First-principles data

1. Ni3Ge(100) surface [I4/mmm, #139], d_slab = 9.0 Å: SCAN+rVV10 (remark: doubtful: it includes the strain energy of another functional's geometry) E_surf 2.4 J/m^2
2. SrScAs [I4/mmm, #139]: DFT-PBEsol frequency of the lowest Γ-point optical mode (negative values denote imaginary frequencies) 87.01 cm-1
3. PdGa5 [I4/mcm, #140], neutral interstitial N (N_i), supercell of 24 atoms: BEEF-vdW DOS within ~0.4 eV of EF 0.255 states/eV per atom
4. CdHg5S3Se3 [Cm, #8]: DFT-PBEsol ΔE_mix vs. R3m Hg2SSe and R3m Cd2SSe 4.576 meV/atom